La1 Pb2 Pt1 Si1 (space group I4mm) | PET-OMat-S (machine-learned potential) | B0 70 GPa
Ga1 I3 Na2 (space group C2/m), C2/m ordering | MACE-MPA-0 (machine-learned potential) | B0 16 GPa
B1 Br1 O3 Pb2 (space group P321) | GGA-PBEsol | B0 33 GPa
K2LaRuO6 (space group Fm-3m) | GGA-PBEsol | B0 114 GPa